* montroydite (mercury(II) oxide): rVV10 computed lowest direct bandgap 1.398 eV
* ZrKCs2OH5 (I4mm): GW (G₀W₀@HSE06) computed lowest direct bandgap 5.382 eV
* ZnCa3O4 (Cmmm), uniaxially strained by -2.4% along [001], zero transverse strain: optB88-vdW computed lowest direct bandgap 3.163 eV
* AlGaMgO4 (Imma): r²SCAN+D3(BJ) computed lowest direct bandgap 4.867 eV
* SrB2PtO6 (R-3), +3% biaxial strain in the (11-20) plane, other dimensions held: HSE06 hybrid DFT computed lowest direct bandgap 3.995 eV
* CdTlNaS2 (C2/m): DFT (PBEsol) computed lowest direct bandgap 1.082 eV
* BiSb3Se6 (Cm): B1WC computed lowest direct bandgap 0.490 eV
* InGaAlAs3 (P63mc): HSE06 hybrid DFT computed lowest direct bandgap 0.939 eV
* PtLiRbF6 (P312): DD-RSH-CAM computed lowest direct bandgap 10.01 eV
* CaBa2O3 (C2/c), [001]–[010] shear strain: +2.4%: HSE06 hybrid DFT computed lowest direct bandgap 4.536 eV
* MgCa2N2 (C2/m): HSE06 hybrid DFT computed lowest direct bandgap 1.172 eV
* cadmoselite (cadmium selenide), 8 GPa: PBEsol+D3 computed lowest direct bandgap 1.101 eV; vs expt.: CdSe (P63mc) at ambient pressure: band gap = 1.7 eV (bulk)
* Ga2LiNaS4 (I-4): GAM computed lowest direct bandgap 3.050 eV
* gallium(III) telluride (I4_1md): HISS computed lowest direct bandgap 2.087 eV
* Lu2MgSiO6 (I4/m): HSE06 hybrid DFT computed lowest direct bandgap 5.681 eV
* ordered AlAs0.2Sb0.8 (R3m), 3 GPa: HSE06 hybrid DFT computed lowest direct bandgap 1.230 eV
* TlInZnSiTe4 (I222), +1.5% uniaxial strain along [100]: HSE06 hybrid DFT computed lowest direct bandgap 0.642 eV, ΔE vs. the undeformed cell 1.179 meV atom⁻¹, σ_uniaxial (tensile > 0) 0.812 GPa
* Ga8NP7 (P-4m2): HSE06 hybrid DFT computed lowest direct bandgap 1.437 eV
* Pd2TiO6 (P-31m): AK13 computed lowest direct bandgap 1.170 eV
* cadmium diarsenide (I4_122): GW (G₀W₀@r²SCAN) computed lowest direct bandgap 1.413 eV
* In3AsO4 (P6_3): HSE06 hybrid DFT computed lowest direct bandgap 2.177 eV, reciprocal of the direction-averaged inverse hole effective mass 0.783 m0, VRH shear modulus G 10.09 GPa, Hill-averaged Young's modulus 23.59 GPa, single-crystal elastic constant C11 19.05 GPa, single-crystal elastic constant C12 4.73 GPa
* Ga3P2As (P3m1), on the lattice of Al3P2As: HSE12 computed lowest direct bandgap 2.415 eV
* YSH (P6_3/mmc), with the lattice vectors of CeSH: r2SCAN meta-GGA computed lowest direct bandgap 2.352 eV
* CuCsSe (Cmcm), uniaxially strained by +2.4% along [100], zero transverse strain: DFT-LDA computed lowest direct bandgap 1.569 eV